First-principles data

According to GGA-PBEsol, the Σ73 (981)[-111] symmetric tilt grain boundary in bcc W (remark: the same calculation in r2SCAN missed its lab check) has a grain boundary energy of 1.881 J/m².